DFT results

Within DD-PBE0 on HSE06 geometries, interstitial Co adjacent to In at a substitutional site in diamond cubic Si [Fd-3m] (charge 0, spin 1, about C3v symmetry, nucleus: Si with 4 Si at 2.35 to 2.36 Å, 4.52 Å from the atom with the most spin, mean of 3 alike) is found to have an integrated spin magnetization in the atom's Voronoi volume of 0.007 electrons. Ti at the Si position adjacent to S at the C position in 4H-SiC [P63mc] (4H polytype, charge 0, spin 1, on the quasi-cubic site of C and the quasi-cubic site of Si, about C3v symmetry, nucleus: Si with 3 C at 1.84 to 1.86 Å and 1 S at 2.16 Å, 3.73 Å from the atom with the most spin, mean of 3 alike) was studied in HSE06, where its integrated spin magnetization in the atom's Voronoi volume equals 0.033 electrons, its s contribution to the site's PAW-sphere spin magnetisation equals 0.005 electrons, its Np↑ − Np↓ in the atom's PAW sphere equals 0.010 electrons and its d contribution to the site's PAW-sphere spin magnetisation equals 0.003 electrons. Tc at the Hf position in monoclinic HfO2 (charge 0, spin 3/2, about C1 symmetry, nucleus: Tc with 6 O at 1.93 to 2.16 Å, part of the defect and with the most spin) was studied in DD-PBE0 on HSE06 geometries, where its integrated spin magnetization in the atom's Voronoi volume equals 2.437 electrons. Within HSE06, W at the Hf position adjacent to Si at the Hf position in HfZrO4 [Pc] (polar orthorhombic phase, Hf and Zr in alternate (001) planes, charge 0, spin 1, about C1 symmetry, nucleus: Zr with 7 O at 2.11 to 2.30 Å, 3.36 Å from the atom with the most spin) is found to have an integrated spin magnetization in the atom's Voronoi volume of 0.009 electrons, a s contribution to the site's PAW-sphere spin magnetisation of 0.003 electrons and a d contribution to the site's PAW-sphere spin magnetisation of 0.007 electrons.